crystal	symmetry	case	functional	remark	surface energy per unit area [J m-2]
Cu4Au5(001) slab	I4/mmm, #139	3.6 Å slab	DFT-r2SCAN	-	1.36
Y3Co2Zn	P4/mmm	(110) surface, 4.7 Å film	DFT-r2SCAN	doubtful: it includes the strain energy of another functional's geometry	1.22
ordered AlP0.2Sb0.8(11-20) slab	R3m, #160	6.4 Å slab	DFT-PBEsol	-	0.65
CsNaCd2Sb2	P-3m1	(11-20) surface, 7.3 Å film	DFT-r2SCAN	-	0.36
TlNa2PS4(100) slab	I-42m, #121	7.0 Å slab	PET-OMat-S (machine-learned potential)	-	0.21
GaZn2AgO4(100) slab	I-42m, #121	12.0 Å slab	DFT-HSE06	-	1.18
BaPt2GeBi(010) slab	P2_1/m, #11	9.3 Å slab	DFT-PBEsol	-	0.73
CuAu2Ta(110) slab	P4/mmm, #123	8.2 Å slab	DFT-r2SCAN	-	1.68
V3P(110) slab	I-4, #82	13.1 Å slab	DFT-PBEsol	-	2.44
Mo5WNb6(001) slab	Immm, #71	13.6 Å slab	BEEF-vdW	doubtful: it includes the strain energy of another functional's geometry	2.68
Bi2FeF8(110) slab	C2/m, #12	11.5 Å slab	BEEF-vdW	doubtful: it includes the strain energy of another functional's geometry	0.52
TaNb2	Cmmm	(010) surface, 6.9 Å film	DFT-r2SCAN	-	2.44
NbVSb4	Cm	(010) surface, 5.4 Å film	MACE-MPA-0 (machine-learned potential)	-	0.95
IrCs2OCl5(001) slab	Cmcm, #63	12.9 Å slab	SevenNet-0 (machine-learned potential)	-	0.07
SrAg2GeSi	I4mm	(100) surface, 6.6 Å film	r2SCAN+rVV10	-	1.19
YNi4Sn6	I-42m	(100) surface, 10.1 Å film	DFT-r2SCAN	-	0.86